Simulation summary

Q: What does r2SCAN+rVV10 give for substitutional Be on the Zn site at the 180° domain wall lying in the (213̄0) plane of wurtzite ZnO (kinked IDB*, kink spacing 2½ cells, migrating by kink motion, charge state 0, one defect per 89 Å² of wall)?
A: The shortest bond of Be (at its best place at the wall) is 1.68 Å, the Bader charge of Be (at its best place at the wall) is 1.77 e, the shortest bond of Be (in its preferred domain) is 1.69 Å and the Bader charge of Be (in its preferred domain) is 1.77 e.